Simulation summary

crystal & symmetry & case & theory & defect formation energy [eV] \\
\hline
Zr₄N & Pm-3m & neutral point defect V_N, 40-atom supercell, N-rich conditions & r²SCAN+SOC & 4.22 \\